First-principles data

## ZnHfO3 (R-3)
DFT-r2SCAN results
remark: without LO-TO splitting
ω_max(Γ): 670 cm^-1

## Lu6NbO12 (R-3, #148)
DFT-r2SCAN results
remark: without LO-TO splitting
ω_max(Γ): 757 cm^-1

## AsGa2In3P4 (Imm2, #44), -1.5% biaxial strain in (001), no Poisson relaxation
SevenNet-0 (machine-learned potential) results
remark: without LO-TO splitting
ω_max(Γ): 335 cm^-1

## BCoLaN (P4/nmm, #129)
DFT-PBEsol results
remark: without LO-TO splitting
ω_max(Γ): 925 cm^-1

## V5Ni (P2/m), +0.5% biaxial strain in the (001) plane
PET-OMat-S (machine-learned potential) results
remark: without LO-TO splitting
ω_max(Γ): 288 cm^-1

## AgBa2O4Y (P4/mmm, #123)
DFT-PBEsol results
remark: without LO-TO splitting
ω_max(Γ): 642 cm^-1

## MgSe3TeZn3 (Pmm2, #25)
DFT-PBEsol results
remark: without LO-TO splitting
ω_max(Γ): 314 cm^-1

## AlGaN4Sc2 (R3m, #160)
r2SCAN+D3(BJ) results
remark: without LO-TO splitting
ω_max(Γ): 738 cm^-1

## Al2As3In3Sb2 (R3m, #160), under uniaxial strain of +2% in the [1-100] direction, other dimensions fixed
DFT-PBEsol results
remark: without LO-TO splitting
ω_max(Γ): 347 cm^-1

## NbMo6 (R-3m)
DFT-r2SCAN results
remark: without LO-TO splitting
ω_max(Γ): 243 cm^-1

## MnCoNiZn (F-43m)
PET-OMat-S (machine-learned potential) results
remark: without LO-TO splitting
ω_max(Γ): 260 cm^-1

## HgMg2Se5Zn2 (I-4m2, #119), at 2 GPa
DFT-PBEsol results
remark: without LO-TO splitting
ω_max(Γ): 341 cm^-1

## Cd3MgS4 (R3m, #160)
DFT-HSE06 results
remark: without LO-TO splitting
ω_max(Γ): 368 cm^-1

## Hg2PbTe4Zn (P-4m2, #115)
PBEsol+D3(BJ) results
remark: without LO-TO splitting
ω_max(Γ): 185 cm^-1

## Sc3CoAl3Ge2 (P-62m), +1.5% biaxial strain in the (10-10) plane
DFT-PBEsol results
remark: without LO-TO splitting
ω_max(Γ): 384 cm^-1

## Zr4Te3Se (C2)
DFT-HSE06 results
remark: without LO-TO splitting
ω_max(Γ): 239 cm^-1